Calculated properties

cubic Sc2O3 in Ia-3, Rh on Sc's site, on the 8a site with 6 O neighbours at a mean 2.12 Å by r²SCAN → distance between Rh and its nearest neighbor O in the +3 charge state 1.95 Å, distance of the Rh atom from the lattice site, charge +3 0.00 Å, distance between Rh and its nearest neighbor O in the +1 charge state 2.01 Å, distance of the Rh atom from the lattice site, charge +1 0.00 Å, distance between Rh and its nearest neighbor O in the -1 charge state 2.13 Å, distance of the Rh atom from the lattice site, charge -1 0.00 Å
O3 W1 in P2_1/c, Rh_W by r²SCAN (remark: this charge state isn't settled) → distance between Rh and its nearest neighbor O in the +3 charge state 1.80 Å, distance of the Rh atom from the lattice site, charge +3 0.24 Å
tetragonal PbTiO3 in P4mm, Rh_Ti by HSE → distance between Rh and its nearest neighbor O in the +1 charge state 1.74 Å, distance of the Rh atom from the lattice site, charge +1 0.34 Å, distance between Rh and its nearest neighbor O in the 0 charge state 1.83 Å, distance of the Rh atom from the lattice site, charge 0 0.33 Å, distance between Rh and its nearest neighbor O in the -1 charge state 1.99 Å, distance of the Rh atom from the lattice site, charge -1 0.35 Å
rhombohedral LiNbO3 in R3c, Rh_Nb by DD-RSH-CAM → distance between Rh and its nearest neighbor O in the -1 charge state 1.90 Å, distance of the Rh atom from the lattice site, charge -1 0.13 Å, distance between Rh and its nearest neighbor O in the -2 charge state 2.01 Å, distance of the Rh atom from the lattice site, charge -2 0.18 Å, distance between Rh and its nearest neighbor O in the -3 charge state 2.06 Å, distance of the Rh atom from the lattice site, charge -3 0.17 Å